Relaxed structures from a DFT study of the etch step (*Ge)(*GeH)(*Si)Si(OH) + HF(g) + H2O(g) → (*Ge)(*Si)SiF(OH) + *GeH2 + H2O(g) (HF breaking the Si-Ge dimer bond, with H2O as the proton's relay) on Si0.5Ge0.5(100), with OH on each dimer's Si and H on its Ge, on alternate sides of the row

They can include metastable forms, forms that only their symmetry keeps from distorting, and reference structures, such as a clean host or a free molecule. Many lattices were held, and may come from another functional. Learned potentials proposed many of the starting structures, and made any amorphous part.

A slab (1 F, 28 Ge, 27 H, 5 O and 28 Si atoms), relaxed in r2SCAN+rVV10 with the first 32 atoms held:
89
Lattice="11.0667 0 0 0 11.0667 0 0 0 27.5" pbc="T T F"
H 3.598 0.842 6.015
H 9.121 0.841 6.005
H 4.704 1.916 6.021
H 10.257 1.954 6.036
H 0.807 3.582 6.037
H 6.372 3.599 6.017
H 1.93 4.685 6.029
H 7.483 4.721 6.046
H 9.133 6.326 6.044
H 3.584 6.371 6
H 4.724 7.489 6.036
H 10.237 7.505 6.044
H 0.831 9.102 6.049
H 6.342 9.119 6.042
H 1.928 10.234 6.017
H 7.467 10.225 6.018
Ge 2.767 0 6.959
Ge 8.3 0 6.959
Si 0 2.767 6.959
Ge 5.533 2.767 6.959
Ge 2.767 5.533 6.959
Si 8.3 5.533 6.959
Si 0 8.3 6.959
Si 5.533 8.3 6.959
Si 1.383 1.383 8.343
Ge 6.917 1.383 8.343
Si 4.15 4.15 8.343
Ge 9.683 4.15 8.343
Si 1.383 6.917 8.343
Si 6.917 6.917 8.343
Ge 4.15 9.683 8.343
Ge 9.683 9.683 8.343
Si 2.722 2.809 9.673
Si 0.052 5.516 9.704
Ge 5.536 5.53 9.725
Ge 2.754 8.278 9.746
Si 8.253 8.306 9.688
Si 5.547 11.052 9.719
Ge 0.001 0.042 9.765
Ge 8.333 2.739 9.791
Ge 4.112 1.388 10.995
Ge 9.663 6.906 10.989
Si 1.367 4.129 11.131
Si 6.931 4.156 11.072
Si 1.398 9.698 11.069
Si 9.716 1.396 11.232
Ge 4.161 6.913 11.224
Ge 6.906 9.673 11.172
Ge 5.531 2.772 12.394
Si 8.281 5.54 12.359
Ge 11.047 8.328 12.385
Si 2.77 11.05 12.37
Ge 8.336 0.001 12.645
Si 0.042 2.76 12.57
Ge 2.726 5.489 12.62
Si 5.533 8.308 12.637
Si 1.452 1.289 13.819
Ge 9.645 4.23 13.849
Si 6.99 6.85 13.832
Si 4.089 9.766 13.846
Ge 1.288 6.978 13.944
Si 9.765 9.619 13.933
Ge 6.812 1.411 13.967
Ge 4.207 4.08 13.981
Ge 7.787 3.312 15.146
Si 6.085 5.08 15.106
Ge 8.796 7.779 15.128
Ge 2.257 8.888 15.125
Si 0.486 10.612 15.091
Si 4.984 0.417 15.173
Ge 3.25 2.161 15.163
Si 10.523 6.03 15.153
H 2.784 2.504 16.598
H 8.21 2.992 16.595
H 8.354 8.134 16.567
H 2.66 8.538 16.581
O 0.014 11.052 16.62
O 5.803 5.524 16.71
O 10.84 5.475 16.685
O 5.323 10.93 16.677
H 5.522 6.433 16.863
H 0.625 0.538 17.118
H 0.152 6.106 17.306
H 5.362 0.543 17.38
H 6.259 4.536 18.06
F 5.152 1.866 18.431
H 5.714 2.668 18.57
H 7.441 3.71 18.622
O 6.504 3.889 18.759

A slab (1 F, 28 Ge, 27 H, 5 O and 28 Si atoms), relaxed in r2SCAN+rVV10 with the first 32 atoms held:
89
Lattice="11.0667 0 0 0 11.0667 0 0 0 27.5" pbc="T T F"
H 3.598 0.842 6.015
H 9.121 0.841 6.005
H 4.704 1.916 6.021
H 10.257 1.954 6.036
H 0.807 3.582 6.037
H 6.372 3.599 6.017
H 1.93 4.685 6.029
H 7.483 4.721 6.046
H 9.133 6.326 6.044
H 3.584 6.371 6
H 4.724 7.489 6.036
H 10.237 7.505 6.044
H 0.831 9.102 6.049
H 6.342 9.119 6.042
H 1.928 10.234 6.017
H 7.467 10.225 6.018
Ge 2.767 0 6.959
Ge 8.3 0 6.959
Si 0 2.767 6.959
Ge 5.533 2.767 6.959
Ge 2.767 5.533 6.959
Si 8.3 5.533 6.959
Si 0 8.3 6.959
Si 5.533 8.3 6.959
Si 1.383 1.383 8.343
Ge 6.917 1.383 8.343
Si 4.15 4.15 8.343
Ge 9.683 4.15 8.343
Si 1.383 6.917 8.343
Si 6.917 6.917 8.343
Ge 4.15 9.683 8.343
Ge 9.683 9.683 8.343
Si 2.723 2.809 9.674
Si 0.054 5.516 9.704
Ge 5.539 5.526 9.725
Ge 2.755 8.275 9.746
Si 8.253 8.306 9.689
Si 5.546 11.052 9.719
Ge 0.001 0.041 9.765
Ge 8.333 2.738 9.792
Ge 4.114 1.39 10.998
Ge 9.665 6.905 10.988
Si 1.367 4.128 11.132
Si 6.933 4.154 11.077
Si 1.397 9.696 11.067
Si 9.716 1.394 11.233
Ge 4.163 6.909 11.223
Ge 6.904 9.674 11.173
Ge 5.536 2.767 12.402
Si 8.29 5.535 12.36
Ge 11.047 8.326 12.385
Si 2.77 11.047 12.367
Ge 8.333 0.003 12.649
Si 0.037 2.763 12.57
Ge 2.724 5.49 12.622
Si 5.532 8.306 12.635
Si 1.441 1.281 13.81
Si 6.994 6.849 13.821
Si 4.083 9.76 13.843
Ge 9.639 4.222 13.862
Ge 1.287 6.978 13.946
Si 9.764 9.618 13.931
Ge 6.827 1.424 13.982
Ge 4.209 4.082 13.984
Ge 3.258 2.137 15.138
Si 6.082 5.092 15.098
Ge 8.797 7.776 15.126
Ge 2.258 8.883 15.131
Si 0.487 10.603 15.091
Si 5.008 0.393 15.167
Ge 7.787 3.322 15.184
Si 10.526 6.026 15.155
H 2.745 2.464 16.577
H 8.191 3.023 16.634
O 5.659 5.604 16.649
H 8.347 8.125 16.567
H 2.657 8.543 16.587
O 0.009 11.037 16.618
O 10.856 5.487 16.688
O 5.332 10.885 16.664
H 6.13 6.376 16.983
H 0.601 0.537 17.121
H 5.664 0.475 17.313
H 0.09 6.142 17.325
H 3.804 3.473 17.835
H 5.002 4.454 17.755
F 6.143 1.786 18.241
H 5.533 2.566 18.274
O 4.629 3.709 18.279

A slab (1 F, 28 Ge, 27 H, 5 O and 28 Si atoms), relaxed in r2SCAN+rVV10 with the first 32 atoms held:
89
Lattice="11.0667 0 0 0 11.0667 0 0 0 27.5" pbc="T T F"
H 3.598 0.842 6.015
H 9.121 0.841 6.005
H 4.704 1.916 6.021
H 10.257 1.954 6.036
H 0.807 3.582 6.037
H 6.372 3.599 6.017
H 1.93 4.685 6.029
H 7.483 4.721 6.046
H 9.133 6.326 6.044
H 3.584 6.371 6
H 4.724 7.489 6.036
H 10.237 7.505 6.044
H 0.831 9.102 6.049
H 6.342 9.119 6.042
H 1.928 10.234 6.017
H 7.467 10.225 6.018
Ge 2.767 0 6.959
Ge 8.3 0 6.959
Si 0 2.767 6.959
Ge 5.533 2.767 6.959
Ge 2.767 5.533 6.959
Si 8.3 5.533 6.959
Si 0 8.3 6.959
Si 5.533 8.3 6.959
Si 1.383 1.383 8.343
Ge 6.917 1.383 8.343
Si 4.15 4.15 8.343
Ge 9.683 4.15 8.343
Si 1.383 6.917 8.343
Si 6.917 6.917 8.343
Ge 4.15 9.683 8.343
Ge 9.683 9.683 8.343
Si 2.72 2.81 9.672
Si 0.049 5.517 9.704
Ge 5.536 5.531 9.726
Ge 2.754 8.278 9.746
Si 8.254 8.303 9.689
Si 5.547 11.049 9.717
Ge 0.002 0.042 9.765
Ge 8.335 2.739 9.792
Ge 4.11 1.386 10.989
Ge 9.663 6.906 10.995
Si 1.36 4.127 11.13
Si 6.941 4.165 11.072
Si 1.398 9.698 11.069
Si 9.718 1.396 11.234
Ge 4.163 6.916 11.227
Ge 6.903 9.669 11.173
Ge 5.536 2.772 12.375
Si 8.286 5.541 12.376
Ge 11.051 8.325 12.386
Si 2.773 11.049 12.369
Si 0.035 2.764 12.576
Ge 2.716 5.494 12.612
Si 5.538 8.304 12.646
Ge 8.339 11.06 12.642
Si 1.445 1.282 13.815
Ge 9.663 4.249 13.874
Si 6.99 6.847 13.854
Ge 1.286 6.977 13.947
Si 9.763 9.607 13.935
Si 4.089 9.766 13.851
Ge 6.828 1.428 13.952
Ge 4.203 4.075 13.952
Si 4.985 0.453 15.142
Ge 3.242 2.167 15.148
Si 6.064 5.064 15.101
Ge 2.258 8.882 15.133
Si 0.483 10.604 15.09
Ge 7.793 3.324 15.152
Si 10.554 6.042 15.21
Ge 8.798 7.773 15.155
H 2.806 2.509 16.594
H 8.169 2.992 16.613
H 8.337 8.17 16.577
H 2.653 8.534 16.59
O 11.062 11.06 16.608
O 5.292 0.083 16.73
O 5.725 5.451 16.71
O 11.025 5.602 16.708
H 4.865 5.846 16.889
H 5.946 10.465 16.904
H 0.643 0.444 17.159
H 10.45 5.819 17.474
H 6.748 5.12 18.06
H 8.596 5.698 18.749
F 9.435 6.219 18.704
H 7.524 3.979 18.771
O 7.357 4.927 18.808

A slab (1 F, 28 Ge, 27 H, 5 O and 28 Si atoms), relaxed in r2SCAN+rVV10 with the first 32 atoms held:
89
Lattice="11.0667 0 0 0 11.0667 0 0 0 27.5" pbc="T T F"
H 3.598 0.842 6.015
H 9.121 0.841 6.005
H 4.704 1.916 6.021
H 10.257 1.954 6.036
H 0.807 3.582 6.037
H 6.372 3.599 6.017
H 1.93 4.685 6.029
H 7.483 4.721 6.046
H 9.133 6.326 6.044
H 3.584 6.371 6
H 4.724 7.489 6.036
H 10.237 7.505 6.044
H 0.831 9.102 6.049
H 6.342 9.119 6.042
H 1.928 10.234 6.017
H 7.467 10.225 6.018
Ge 2.767 0 6.959
Ge 8.3 0 6.959
Si 0 2.767 6.959
Ge 5.533 2.767 6.959
Ge 2.767 5.533 6.959
Si 8.3 5.533 6.959
Si 0 8.3 6.959
Si 5.533 8.3 6.959
Si 1.383 1.383 8.343
Ge 6.917 1.383 8.343
Si 4.15 4.15 8.343
Ge 9.683 4.15 8.343
Si 1.383 6.917 8.343
Si 6.917 6.917 8.343
Ge 4.15 9.683 8.343
Ge 9.683 9.683 8.343
Si 2.718 2.81 9.672
Si 0.046 5.518 9.706
Ge 5.54 5.529 9.725
Ge 2.758 8.276 9.745
Si 8.252 8.303 9.691
Si 5.546 11.05 9.717
Ge 0.002 0.044 9.764
Ge 8.335 2.74 9.792
Ge 4.108 1.386 10.989
Ge 9.652 6.898 11.001
Si 1.357 4.127 11.13
Si 6.939 4.161 11.077
Si 1.401 9.7 11.062
Si 9.719 1.399 11.233
Ge 4.168 6.914 11.225
Ge 6.901 9.669 11.173
Ge 5.525 2.776 12.376
Si 8.271 5.541 12.392
Ge 11.043 8.335 12.372
Si 2.769 11.05 12.37
Si 0.038 2.762 12.582
Ge 2.728 5.481 12.606
Ge 8.341 11.063 12.636
Si 5.542 8.299 12.65
Si 1.449 1.284 13.822
Si 4.086 9.759 13.843
Ge 6.824 1.427 13.937
Ge 9.64 4.226 13.886
Si 6.974 6.839 13.876
Ge 1.303 6.99 13.914
Si 9.765 9.616 13.928
Ge 4.211 4.079 13.96
Si 5.001 0.424 15.129
Ge 3.258 2.161 15.146
Si 10.539 6.07 15.127
Ge 8.787 7.794 15.144
Ge 2.259 8.885 15.131
Si 0.485 10.603 15.089
Ge 7.738 3.338 15.158
Si 6.006 5.104 15.172
H 2.819 2.494 16.595
H 8.14 2.919 16.6
H 8.392 8.157 16.588
H 2.652 8.522 16.584
O 5.359 10.919 16.642
O 0.005 11.039 16.617
O 5.475 5.494 16.666
O 10.957 5.616 16.697
H 0.72 5.977 17.029
H 0.653 0.436 17.156
H 5.904 0.402 17.212
H 6.09 5.907 17.311
H 9.782 5.143 17.878
H 8.743 4.023 18.106
F 7.2 6.469 18.408
O 9.052 4.861 18.474
H 7.958 5.834 18.46

A slab (1 F, 28 Ge, 25 H, 4 O and 28 Si atoms), relaxed in r2SCAN+rVV10 with the first 32 atoms held:
86
Lattice="11.0667 0 0 0 11.0667 0 0 0 27.5" pbc="T T F"
H 3.598 0.842 6.015
H 9.121 0.841 6.005
H 4.704 1.916 6.021
H 10.257 1.954 6.036
H 0.807 3.582 6.037
H 6.372 3.599 6.017
H 1.93 4.685 6.029
H 7.483 4.721 6.046
H 9.133 6.326 6.044
H 3.584 6.371 6
H 4.724 7.489 6.036
H 10.237 7.505 6.044
H 0.831 9.102 6.049
H 6.342 9.119 6.042
H 1.928 10.234 6.017
H 7.467 10.225 6.018
Ge 2.767 0 6.959
Ge 8.3 0 6.959
Si 0 2.767 6.959
Ge 5.533 2.767 6.959
Ge 2.767 5.533 6.959
Si 8.3 5.533 6.959
Si 0 8.3 6.959
Si 5.533 8.3 6.959
Si 1.383 1.383 8.343
Ge 6.917 1.383 8.343
Si 4.15 4.15 8.343
Ge 9.683 4.15 8.343
Si 1.383 6.917 8.343
Si 6.917 6.917 8.343
Ge 4.15 9.683 8.343
Ge 9.683 9.683 8.343
Si 2.742 2.801 9.676
Si 0.037 5.52 9.704
Ge 5.531 5.535 9.727
Ge 2.752 8.281 9.744
Si 8.263 8.281 9.689
Si 5.54 11.064 9.716
Ge 0.001 0.045 9.765
Ge 8.335 2.738 9.792
Ge 4.141 1.408 11.038
Ge 9.644 6.875 11.037
Si 1.368 4.13 11.092
Si 6.935 4.164 11.068
Si 1.401 9.704 11.068
Ge 6.902 9.664 11.125
Si 9.717 1.398 11.235
Ge 4.156 6.922 11.227
Ge 5.573 2.817 12.446
Si 8.239 5.504 12.431
Ge 11.046 8.33 12.38
Si 2.769 11.062 12.379
Si 0.065 2.78 12.544
Ge 2.695 5.487 12.587
Si 5.537 8.34 12.613
Ge 8.321 11.031 12.6
Si 1.439 1.295 13.823
Si 6.968 6.901 13.843
Ge 9.681 4.213 13.872
Ge 1.283 6.981 13.939
Si 9.767 9.63 13.919
Si 4.083 9.77 13.851
Ge 6.847 1.383 13.955
Ge 4.165 4.1 13.961
Si 4.986 0.436 15.147
Ge 8.793 7.804 15.133
Ge 2.256 8.884 15.127
Si 0.507 10.592 15.092
Ge 3.241 2.173 15.155
Si 5.52 5.639 15.188
Si 10.52 6.05 15.166
Ge 8.506 2.593 15.261
H 9.585 1.515 15.525
O 4.614 6.753 15.982
F 6.346 4.8 16.289
H 3.854 6.467 16.499
H 2.819 2.509 16.605
H 8.085 3.088 16.644
H 8.37 8.162 16.576
H 2.602 8.581 16.602
O 10.867 5.533 16.705
O 0.243 10.928 16.696
O 5.333 10.955 16.671
H 10.668 0.56 16.871
H 5.58 0.547 17.326
H 10.829 6.193 17.403

A slab (1 F, 28 Ge, 25 H, 4 O and 28 Si atoms), relaxed in r2SCAN+rVV10 with the first 32 atoms held:
86
Lattice="11.0667 0 0 0 11.0667 0 0 0 27.5" pbc="T T F"
H 3.598 0.842 6.015
H 9.121 0.841 6.005
H 4.704 1.916 6.021
H 10.257 1.954 6.036
H 0.807 3.582 6.037
H 6.372 3.599 6.017
H 1.93 4.685 6.029
H 7.483 4.721 6.046
H 9.133 6.326 6.044
H 3.584 6.371 6
H 4.724 7.489 6.036
H 10.237 7.505 6.044
H 0.831 9.102 6.049
H 6.342 9.119 6.042
H 1.928 10.234 6.017
H 7.467 10.225 6.018
Ge 2.767 0 6.959
Ge 8.3 0 6.959
Si 0 2.767 6.959
Ge 5.533 2.767 6.959
Ge 2.767 5.533 6.959
Si 8.3 5.533 6.959
Si 0 8.3 6.959
Si 5.533 8.3 6.959
Si 1.383 1.383 8.343
Ge 6.917 1.383 8.343
Si 4.15 4.15 8.343
Ge 9.683 4.15 8.343
Si 1.383 6.917 8.343
Si 6.917 6.917 8.343
Ge 4.15 9.683 8.343
Ge 9.683 9.683 8.343
Si 5.539 0 9.717
Si 2.741 2.803 9.674
Si 0.039 5.52 9.706
Ge 5.531 5.534 9.726
Ge 2.752 8.28 9.745
Si 8.265 8.281 9.688
Ge -0.001 0.043 9.764
Ge 8.336 2.737 9.793
Ge 4.141 1.415 11.038
Ge 9.645 6.877 11.038
Si 1.371 4.128 11.095
Si 6.933 4.162 11.068
Si 1.396 9.701 11.069
Ge 6.906 9.667 11.119
Si 9.719 1.396 11.236
Ge 4.154 6.917 11.226
Si 2.761 0.002 12.371
Si 8.238 5.505 12.426
Ge 11.049 8.322 12.39
Si 0.062 2.781 12.545
Ge 5.573 2.82 12.452
Ge 2.702 5.478 12.598
Si 5.54 8.34 12.598
Ge 8.322 11.029 12.601
Si 1.447 1.307 13.829
Si 6.965 6.905 13.834
Si 4.079 9.77 13.824
Ge 9.671 4.209 13.866
Ge 1.293 6.973 13.946
Si 9.771 9.63 13.923
Ge 6.849 1.381 13.954
Ge 4.173 4.098 13.981
Si 4.988 0.421 15.132
Ge 8.801 7.79 15.123
Ge 2.258 8.882 15.111
Si 0.515 10.607 15.08
Ge 3.251 2.168 15.174
Si 5.518 5.652 15.196
Si 10.536 6.04 15.164
Ge 8.515 2.576 15.258
H 9.584 1.517 15.568
O 4.458 6.621 15.991
F 6.4 4.885 16.307
H 4.781 7.421 16.42
O 0.238 0.033 16.645
H 2.828 2.491 16.624
H 8.056 3.117 16.615
H 8.371 8.15 16.569
H 2.619 8.608 16.589
O 5.332 10.883 16.643
O 10.981 5.642 16.709
H 10.357 5.11 17.213
H 5.642 0.446 17.3
H 0.002 10.407 17.271

A slab (1 F, 28 Ge, 27 H, 5 O and 28 Si atoms), relaxed in r2SCAN+rVV10 with the first 32 atoms held:
89
Lattice="11.0667 0 0 0 11.0667 0 0 0 27.5" pbc="T T F"
H 3.598 0.842 6.015
H 9.121 0.841 6.005
H 4.704 1.916 6.021
H 10.257 1.954 6.036
H 0.807 3.582 6.037
H 6.372 3.599 6.017
H 1.93 4.685 6.029
H 7.483 4.721 6.046
H 9.133 6.326 6.044
H 3.584 6.371 6
H 4.724 7.489 6.036
H 10.237 7.505 6.044
H 0.831 9.102 6.049
H 6.342 9.119 6.042
H 1.928 10.234 6.017
H 7.467 10.225 6.018
Ge 2.767 0 6.959
Ge 8.3 0 6.959
Si 0 2.767 6.959
Ge 5.533 2.767 6.959
Ge 2.767 5.533 6.959
Si 8.3 5.533 6.959
Si 0 8.3 6.959
Si 5.533 8.3 6.959
Si 1.383 1.383 8.343
Ge 6.917 1.383 8.343
Si 4.15 4.15 8.343
Ge 9.683 4.15 8.343
Si 1.383 6.917 8.343
Si 6.917 6.917 8.343
Ge 4.15 9.683 8.343
Ge 9.683 9.683 8.343
Si 2.722 2.811 9.673
Si 0.052 5.516 9.705
Ge 5.538 5.527 9.725
Ge 2.756 8.275 9.746
Si 8.256 8.303 9.689
Si 5.547 11.051 9.718
Ge 0 0.042 9.764
Ge 8.333 2.739 9.792
Ge 4.116 1.391 10.994
Ge 9.664 6.904 10.995
Si 1.367 4.131 11.132
Si 6.935 4.157 11.076
Si 1.396 9.694 11.064
Si 9.717 1.396 11.232
Ge 4.164 6.909 11.226
Ge 6.905 9.669 11.171
Ge 5.528 2.779 12.396
Si 8.278 5.544 12.367
Ge 11.052 8.325 12.388
Si 2.763 11.054 12.359
Si 0.039 2.764 12.57
Ge 2.73 5.484 12.625
Si 5.543 8.297 12.639
Ge 8.341 11.059 12.643
Si 1.45 1.29 13.814
Si 4.076 9.752 13.824
Ge 9.638 4.228 13.854
Si 6.99 6.844 13.851
Ge 1.29 6.971 13.95
Si 9.767 9.61 13.935
Ge 6.837 1.429 13.959
Ge 4.224 4.093 13.989
Si 4.979 0.433 15.097
Ge 8.799 7.776 15.141
Ge 2.249 8.891 15.129
Si 0.48 10.619 15.086
Ge 3.248 2.171 15.154
Ge 7.765 3.344 15.162
Si 6.053 5.127 15.169
Si 10.525 6.022 15.162
O 0.004 0.002 16.612
H 2.815 2.457 16.611
H 8.235 3.001 16.598
H 8.363 8.147 16.576
H 2.669 8.567 16.587
O 10.853 5.446 16.679
O 5.725 5.709 16.663
O 5.355 11.036 16.674
H 5.269 10.1 16.885
H 0.579 0.614 17.082
H 5.347 5.071 17.306
H 0.195 6.048 17.308
H 5.942 1.137 17.819
H 7.116 2.135 17.999
F 4.74 3.815 18.236
H 5.346 3.033 18.303
O 6.255 1.892 18.365

A slab (1 F, 28 Ge, 27 H, 5 O and 28 Si atoms), relaxed in r2SCAN+rVV10 with the first 32 atoms held:
89
Lattice="11.0667 0 0 0 11.0667 0 0 0 27.5" pbc="T T F"
H 3.598 0.842 6.015
H 9.121 0.841 6.005
H 4.704 1.916 6.021
H 10.257 1.954 6.036
H 0.807 3.582 6.037
H 6.372 3.599 6.017
H 1.93 4.685 6.029
H 7.483 4.721 6.046
H 9.133 6.326 6.044
H 3.584 6.371 6
H 4.724 7.489 6.036
H 10.237 7.505 6.044
H 0.831 9.102 6.049
H 6.342 9.119 6.042
H 1.928 10.234 6.017
H 7.467 10.225 6.018
Ge 2.767 0 6.959
Ge 8.3 0 6.959
Si 0 2.767 6.959
Ge 5.533 2.767 6.959
Ge 2.767 5.533 6.959
Si 8.3 5.533 6.959
Si 0 8.3 6.959
Si 5.533 8.3 6.959
Si 1.383 1.383 8.343
Ge 6.917 1.383 8.343
Si 4.15 4.15 8.343
Ge 9.683 4.15 8.343
Si 1.383 6.917 8.343
Si 6.917 6.917 8.343
Ge 4.15 9.683 8.343
Ge 9.683 9.683 8.343
Si 2.722 2.81 9.672
Si 0.052 5.516 9.705
Ge 5.534 5.531 9.726
Ge 2.755 8.277 9.746
Si 8.255 8.303 9.688
Si 5.545 11.051 9.72
Ge 0.004 0.04 9.766
Ge 8.333 2.739 9.79
Ge 4.11 1.389 10.996
Ge 9.663 6.904 10.994
Si 1.37 4.13 11.132
Si 6.932 4.159 11.069
Si 1.402 9.695 11.074
Si 9.72 1.397 11.228
Ge 4.161 6.917 11.228
Ge 6.903 9.665 11.171
Ge 5.525 2.782 12.387
Si 8.273 5.544 12.363
Ge 11.05 8.323 12.39
Si 2.772 11.051 12.377
Si 0.044 2.764 12.568
Ge 2.732 5.486 12.626
Si 5.533 8.305 12.647
Ge 8.339 11.062 12.63
Si 1.449 1.291 13.823
Ge 9.634 4.224 13.842
Si 6.975 6.838 13.846
Ge 6.829 1.424 13.935
Si 9.767 9.623 13.927
Si 4.087 9.764 13.858
Ge 4.226 4.093 13.987
Ge 1.301 6.98 13.955
Si 5.006 0.435 15.14
Ge 3.259 2.168 15.15
Si 10.51 6.041 15.129
Ge 8.782 7.789 15.114
Ge 2.255 8.894 15.144
Si 0.482 10.614 15.093
Ge 7.789 3.305 15.154
Si 6.083 5.088 15.161
H 2.814 2.489 16.601
H 8.249 2.927 16.572
H 8.365 8.136 16.566
H 2.65 8.549 16.6
O 11.058 11.05 16.617
O 10.789 5.52 16.707
O 5.772 5.633 16.688
O 5.372 10.955 16.659
H 0.593 0.535 17.126
H 0.418 5.983 17.187
H 5.82 0.501 17.251
H 5.791 4.95 17.386
H 9.235 5.36 17.766
H 7.918 6.17 17.778
O 8.403 5.486 18.261
H 7.387 4.388 18.449
F 6.581 3.83 18.507

A slab (1 F, 28 Ge, 27 H, 5 O and 28 Si atoms), relaxed in r2SCAN+rVV10 with the first 32 atoms held:
89
Lattice="11.0667 0 0 0 11.0667 0 0 0 27.5" pbc="T T F"
H 3.598 0.842 6.015
H 9.121 0.841 6.005
H 4.704 1.916 6.021
H 10.257 1.954 6.036
H 0.807 3.582 6.037
H 6.372 3.599 6.017
H 1.93 4.685 6.029
H 7.483 4.721 6.046
H 9.133 6.326 6.044
H 3.584 6.371 6
H 4.724 7.489 6.036
H 10.237 7.505 6.044
H 0.831 9.102 6.049
H 6.342 9.119 6.042
H 1.928 10.234 6.017
H 7.467 10.225 6.018
Ge 2.767 0 6.959
Ge 8.3 0 6.959
Si 0 2.767 6.959
Ge 5.533 2.767 6.959
Ge 2.767 5.533 6.959
Si 8.3 5.533 6.959
Si 0 8.3 6.959
Si 5.533 8.3 6.959
Si 1.383 1.383 8.343
Ge 6.917 1.383 8.343
Si 4.15 4.15 8.343
Ge 9.683 4.15 8.343
Si 1.383 6.917 8.343
Si 6.917 6.917 8.343
Ge 4.15 9.683 8.343
Ge 9.683 9.683 8.343
Si 2.72 2.811 9.672
Si 0.054 5.515 9.705
Ge 5.531 5.533 9.726
Ge 2.753 8.278 9.747
Si 8.256 8.302 9.687
Si 5.546 11.051 9.718
Ge 0.005 0.038 9.768
Ge 8.334 2.739 9.79
Ge 4.107 1.387 10.991
Ge 9.668 6.905 10.992
Si 1.369 4.13 11.135
Si 6.933 4.162 11.066
Si 1.399 9.692 11.079
Si 9.723 1.398 11.228
Ge 4.156 6.916 11.23
Ge 6.903 9.664 11.166
Ge 5.525 2.781 12.378
Si 8.285 5.538 12.357
Ge 11.056 8.312 12.4
Si 2.773 11.05 12.377
Si 0.043 2.764 12.571
Ge 2.717 5.496 12.635
Si 5.531 8.307 12.642
Ge 8.342 11.056 12.625
Si 1.447 1.285 13.823
Ge 9.655 4.244 13.85
Si 6.985 6.84 13.827
Ge 6.827 1.42 13.923
Si 9.763 9.614 13.928
Si 4.087 9.764 13.862
Ge 4.21 4.081 13.978
Ge 1.286 6.974 13.989
Si 4.998 0.456 15.136
Ge 7.797 3.303 15.125
Si 6.079 5.073 15.108
Ge 8.781 7.78 15.125
Si 0.479 10.608 15.096
Ge 3.248 2.166 15.161
Si 10.516 6.039 15.201
Ge 2.258 8.891 15.155
H 2.824 2.489 16.615
H 8.22 2.928 16.56
H 8.314 8.162 16.554
H 2.665 8.566 16.61
O 11.048 11.061 16.612
O 5.345 0.118 16.728
O 5.682 5.545 16.673
O 10.891 5.614 16.743
H 5.983 10.482 16.889
H 0.601 0.511 17.136
H 6.342 6.141 17.056
H 10.125 5.468 17.323
H 5.971 4.257 18.007
F 8.376 5.447 17.973
H 7.764 4.745 18.303
H 6.704 2.958 18.43
O 6.595 3.886 18.666

A slab (1 F, 28 Ge, 27 H, 5 O and 28 Si atoms), relaxed in r2SCAN+rVV10 with the first 32 atoms held:
89
Lattice="11.0667 0 0 0 11.0667 0 0 0 27.5" pbc="T T F"
H 3.598 0.842 6.015
H 9.121 0.841 6.005
H 4.704 1.916 6.021
H 10.257 1.954 6.036
H 0.807 3.582 6.037
H 6.372 3.599 6.017
H 1.93 4.685 6.029
H 7.483 4.721 6.046
H 9.133 6.326 6.044
H 3.584 6.371 6
H 4.724 7.489 6.036
H 10.237 7.505 6.044
H 0.831 9.102 6.049
H 6.342 9.119 6.042
H 1.928 10.234 6.017
H 7.467 10.225 6.018
Ge 2.767 0 6.959
Ge 8.3 0 6.959
Si 0 2.767 6.959
Ge 5.533 2.767 6.959
Ge 2.767 5.533 6.959
Si 8.3 5.533 6.959
Si 0 8.3 6.959
Si 5.533 8.3 6.959
Si 1.383 1.383 8.343
Ge 6.917 1.383 8.343
Si 4.15 4.15 8.343
Ge 9.683 4.15 8.343
Si 1.383 6.917 8.343
Si 6.917 6.917 8.343
Ge 4.15 9.683 8.343
Ge 9.683 9.683 8.343
Si 2.72 2.81 9.672
Si 0.048 5.518 9.705
Ge 5.54 5.528 9.726
Ge 2.758 8.276 9.746
Si 8.253 8.304 9.69
Si 5.548 11.048 9.718
Ge -0.001 0.045 9.764
Ge 8.333 2.74 9.792
Ge 4.113 1.388 10.987
Ge 9.656 6.901 10.998
Si 1.361 4.13 11.129
Si 6.937 4.159 11.077
Si 1.401 9.702 11.061
Si 9.716 1.396 11.235
Ge 4.171 6.916 11.226
Ge 6.904 9.668 11.176
Ge 5.532 2.768 12.382
Si 8.272 5.543 12.383
Ge 11.045 8.337 12.373
Si 2.773 11.051 12.365
Si 0.036 2.765 12.574
Ge 2.733 5.483 12.606
Ge 8.336 11.063 12.646
Si 5.545 8.3 12.653
Si 1.45 1.289 13.81
Si 4.091 9.767 13.844
Ge 9.631 4.222 13.872
Si 6.979 6.834 13.875
Ge 1.309 6.993 13.915
Si 9.769 9.615 13.934
Ge 6.822 1.422 13.962
Ge 4.218 4.08 13.959
Si 4.974 0.449 15.15
Ge 3.242 2.177 15.146
Si 10.55 6.048 15.116
Ge 8.8 7.781 15.144
Ge 2.259 8.893 15.129
Si 0.487 10.617 15.087
Ge 7.748 3.332 15.17
Si 6.017 5.095 15.174
O 0.013 0.013 16.61
H 2.801 2.505 16.594
H 8.174 2.932 16.604
H 8.398 8.145 16.59
H 2.653 8.536 16.584
O 5.248 0.071 16.739
O 5.483 5.505 16.663
O 10.979 5.562 16.675
H 5.798 10.372 16.932
H 0.765 5.881 16.99
H 0.663 0.498 17.13
H 6.129 5.831 17.327
H 9.874 5.079 17.898
H 8.924 3.933 18.335
F 7.278 6.338 18.411
H 8.058 5.731 18.494
O 9.198 4.828 18.569
